C<sub>15</sub>H<sub>17</sub>N<sub>3</sub>O<sub>4</sub>S (P2<sub>1</sub>) by HSE06 → calculated band gap 3.9 eV
GaNbO<sub>4</sub> (P2/c) by HSE06 → calculated band gap 4.7 eV
Ag<sub>3</sub>HfF<sub>7</sub> (Cm) by GW (G0W0@r2SCAN) → calculated band gap 4.4 eV
Mg<sub>3</sub>Ni<sub>6</sub>Si<sub>2</sub> (Im-3m) by r2SCAN → calculated band gap 0.0 eV
CsRb<sub>3</sub>Au<sub>6</sub>S<sub>5</sub> (P31m) by HSE06 → calculated band gap 3.0 eV
Ca<sub>2</sub>ScUS<sub>6</sub> (P2<sub>1</sub>/c) by HSE06 → calculated band gap 2.5 eV
Ba<sub>2</sub>Zn<sub>2</sub>SnGe (P-6m2) by HSE06 → calculated band gap 0.0 eV
ZnMnTi₂O₆ (R3, rhombohedral) by HSE06 → calculated band gap 3.4 eV
CrRuF<sub>6</sub> (R-3) by HSE06 → calculated band gap 2.7 eV
MgZrAs2 (R-3m) by HSE06 → calculated band gap 0.0 eV
Rb<sub>2</sub>RhAgH<sub>6</sub> (P-3m1) by HSE06 → calculated band gap 3.4 eV
Fe<sub>2</sub>NiRh (Pmmm) by r2SCAN → calculated band gap 0.0 eV
C12H8CoN4O2 (P21/c) by r2SCAN+rVV10 → calculated band gap 1.4 eV
RbCu(SO4)2 (P-1) by HSE06 → calculated band gap 2.2 eV
CmB3O6 (C2/c) by HSE06 → calculated band gap 6.9 eV
Cs<sub>2</sub>Co<sub>2</sub>Mo<sub>3</sub>O<sub>12</sub> (P2<sub>1</sub>2<sub>1</sub>2<sub>1</sub>) by HSE06 → calculated band gap 4.0 eV